DFT results

| compound | space group | functional | magnetization M [μB/atom] |
|---|---|---|---|
| Ca3Ni2Ge2Se3 | I4/mmm | r2SCAN+rVV10 | 0.00 |